WMoO₆ (Pc) by r²SCAN => self-trapped electron level depth 0.92 eV, electron self-trapping energy 0.19 eV
L12 lanthanum tristannide(1 1 1) surface (Pm3̄m) by r²SCAN => surface energy σ 0.51 J/m2
MgBe₃SiN₄ (P2₁/m) by r²SCAN => V/N 8.0 Å^3/atom
Ba₇LaTa₁₅TcO₄₈ (P3) by r²SCAN (remark: the magnetic order is undecided) => maximum local moment m_max 1.74 Bohr magnetons, μ_0M 0.03 T, energy by which FM order is favored over the best competing order 0.0 meV per magnetic atom
SiB₅CP₅ (P3m1) by r2SCAN+rVV10 => bulk modulus 178 GPa
SrCa(CO3)2 (Pmc21) by r²SCAN => density ρ 3.34 g cm⁻³, energy relative to competing phases 3 meV/atom, cohesive energy (E_coh) 6.04 eV per atom
Ni₆CdSnN₂ (Fm3̄m) by r²SCAN => magnetic moment per atom 0.00 Bohr magnetons per atom
Bi₄Nb₁₀TcTeO₃₆ (P1) by r²SCAN => formation energy -2.38 eV per atom
RhPt₂SnBi₂ (P3̄m1) by r2SCAN+rVV10 => bulk modulus 132 GPa
Cs₇AsTe₂ (Cm) by r2SCAN+rVV10 => V/N 51.2 Å^3/atom
Ni₆In₄SnBi₃ (R3m) by r²SCAN => V/N 20.8 Å^3/atom
AgCd3InTeSe4 (Cm), neutral Ag vacancy by r2SCAN+rVV10 => change in total cell magnetization due to one vacancy 0.00 Bohr magnetons